Calculated properties

* baddeleyite-type HfO2, substitutional vanadium impurity at the Hf site, charge 0, spin 1/2, about C1 symmetry, nucleus: O with 1 V at 1.88 Å and 2 Hf at 2.10 to 2.17 Å, 1.88 Å from the atom with the most spin: PBEsol on HSE06 geometries ¹⁷O hyperfine coupling (A_xx + A_yy + A_zz)/3 5.14 MHz, electron–nuclear dipolar coupling constant T for ¹⁷O (A∥ = A_iso + 2T) -4.47 MHz, ¹⁷O quadrupole coupling constant -2.33 MHz, integrated spin magnetization in the atom's Voronoi volume 0.002 electrons